Computed values

Q: What does r2SCAN meta-GGA give for monoclinic AgAuBi2O4 (C2/m)?
A: The mean Au–neighbor distance (2 nearest neighbors) is 2.001 Å and the mean Ag–neighbor distance (2 nearest neighbors) is 2.082 Å.

Q: What does r2SCAN meta-GGA give for monoclinic AuBiO2 (C2/m)?
A: The mean Au–neighbor distance (2 nearest neighbors) is 2.012 Å.